First-principles data

compound	space group	theory	surface energy [J/m2]
triclinic Hg3V2O6 (101) surface	P-1	DFT-r2SCAN	0.25